Simulation summary

hydroxylated monoclinic HfO2(-111), with 2.3 terminal OH and 2.3 bridging OH per nm², reaction [C4H9S]* + HfCl4 → Cl* + [C4H9S]HfCl3* at a full inhibitor layer of butanethiol (bound by BuSH + OH* → C4H9S* + H2O; 3.8 per nm²), 1.31 nm² cell by HSE06-D3(BJ)//r²SCAN+rVV10 (remark: not checked against measurements; in the adsorbed product the ligand only bridges to the surface) -> reaction energy to the adsorbed products, relative to the separated reactants -2.10 eV